Simulation summary

Q: What does r²SCAN give for a thin (110)-oriented layer of KCl (about 11 Å thick)?
A: The CBM depth below vacuum is 0.96 eV.

Q: What does RPBE give for the (10-10) surface of AlIn2Ga3As6 (space group P31m) (18.4 Å film)?
A: The CBM depth below vacuum is 3.69 eV.

Task: estimate the RPBE result for the (100) surface of In3Ga2P3As2 (space group Imm2) (8.3 Å film).
Answer: CBM depth below vacuum 3.64 eV

Q: What does PBE+D4 give for the (001) facet of stishovite (SiO2) (space group P42/mnm, no. 136) (5.4 Å film)?
A: The CBM depth below vacuum is 3.72 eV.
In the lab, SiO2 (phase not stated) shows an electron affinity of 0.9 eV.